formula & system & theory & remark & result \\
\hline
amorphous In-Ga-Zn oxide (In:Ga:Zn = 4:1:1) & In atom (bonded to 5 O at 2.05 to 2.16 Å), defect-free, quenched sample 3 & r²SCAN & such values missed their lab check, which had only other elements; a learned potential made the glass & quadrupole coupling constant C_Q of ¹¹⁵In 184 MHz; η$_Q$ 0.54 \\
amorphous phase of In-Ga-Zn-O with 4:2:3 cation stoichiometry & In atom (bonded to 6 O at 2.10 to 2.39 Å), quenched structure 4, no defects & r²SCAN with semicore states & such values missed their lab check, which had only other elements; a learned potential made the glass & quadrupole coupling constant C_Q of ¹¹⁵In -163 MHz \\
amorphous In-Ga-Zn oxide (In:Ga:Zn = 2:2:1) & In atom (bonded to 6 O; 3.41 Å from the defect) at interstitial H (charge +1; as a hydroxyl; nearest metals Ga at 2.3 Å, Ga at 2.5 Å, Ga at 2.5 Å, In at 2.6 Å and Zn at 3.0 Å) & LAK on r²SCAN geometries & such values missed their lab check, which had only other elements; a learned potential made the glass & quadrupole coupling constant C_Q of ¹¹⁵In 155 MHz \\
InGaZnO$_4$ (amorphous, low density, 5.53 g/cm³) & In atom (bonded to 6 O; 3.89 Å from the defect) at an O vacancy holding one H (charge -1; as H on metal; the missing O was bonded to 2 In and 1 Zn; nearest metals Zn at 1.7 Å, In at 1.7 Å, In at 2.3 Å, Zn at 3.2 Å and In at 3.3 Å) & LAK on r²SCAN geometries & such values missed their lab check, which had only other elements; a learned potential made the glass; metals trap two of the electrons, and in HSE06 such forms are almost never as stable as charge +1; the sign means little, as η is near 1 & quadrupole coupling constant C_Q of ¹¹⁵In 320 MHz \\
amorphous In-Ga-Zn oxide (In:Ga:Zn = 1:2:1) & In atom (bonded to 5 O and 1 H; to 6 O without the defect; 2.05 Å from the defect) at an O vacancy holding one H (charge -1; as H on metal; the missing O was bonded to 2 In and 1 Ga; nearest metals Ga at 1.6 Å, In at 1.9 Å, In at 2.3 Å, In at 3.2 Å and Zn at 3.3 Å) & HSE06 on r²SCAN geometries & such values missed their lab check, which had only other elements; a learned potential made the glass; metals trap two of the electrons, and in HSE06 such forms are almost never as stable as charge +1 & quadrupole coupling constant C_Q of ¹¹⁵In -144 MHz \\
amorphous phase of In-Ga-Zn-O with 2:1:1 cation stoichiometry & In atom (bonded to 6 O; 3.76 Å from the defect) at an O vacancy (charge +2; the missing O was bonded to 1 In and 2 Ga; nearest metals Ga at 2.3 Å, In at 2.5 Å, Ga at 2.6 Å, In at 3.1 Å and In at 3.6 Å) & LAK on r²SCAN geometries & such values missed their lab check, which had only other elements; a learned potential made the glass & quadrupole coupling constant C_Q of ¹¹⁵In 278 MHz \\
amorphous phase of In-Ga-Zn-O with 3:1:2 cation stoichiometry & In atom (with a share of the trapped electrons; neighbours O at 2.10, 2.12, 2.29 and 2.55 Å; nearest metal In at 2.84 Å; 2.72 Å from the defect) at interstitial H (charge -1; as a hydroxyl; nearest metals Ga at 2.4 Å, In at 2.6 Å, Zn at 2.7 Å, In at 2.7 Å and In at 2.9 Å) & r²SCAN & such values missed their lab check, which had only other elements; a learned potential made the glass; metals trap two of the electrons, and in HSE06 such forms are almost never as stable as charge +1; includes a lasting rearrangement of the glass & quadrupole coupling constant C_Q of ¹¹⁵In 316 MHz; η$_Q$ 0.63 \\
amorphous In-Ga mixed oxide with a molar In-to-Ga ratio of 3:1 & In atom (bonded to 5 O at 2.04 to 2.25 Å) (the lower in coupling of 2 such), quenched structure 1, no defects & LAK on r²SCAN geometries & such values missed their lab check, which had only other elements; a learned potential made the glass; the sign means little, as η is near 1 & quadrupole coupling constant C_Q of ¹¹⁵In 220 MHz \\